Formula  Symmetry  System  Theory  Remark  Highest zone-center phonon frequency [cm-1]
indium gallium aluminum nitride InGaAl₂N₄  #82  under biaxial strain of +1.5% in the (001) plane  CHGNet 0.3.0 (machine-learned potential)  without LO-TO splitting  601
Lu2Hf2O5Se2  I4/mmm  -  MACE-MPA-0 (machine-learned potential)  without LO-TO splitting  819
LuBO$_3$  #59  -  PBEsol  without LO-TO splitting  1456
ScSBr  C2/m  -  rVV10  without LO-TO splitting  328
TaCu$_3$  #221  using the VCu$_3$ cell parameters  rVV10  without LO-TO splitting  210
YAt$_3$  #63  -  r2SCAN+D3(BJ)  without LO-TO splitting  168
InGa$_3$Te$_2$S$_2$  #156  at 6 gigapascals  PET-OMat-S+D3(BJ) (machine-learned potential)  without LO-TO splitting  330
Rb2TlPO4  I-42m  -  HSEsol  without LO-TO splitting  1007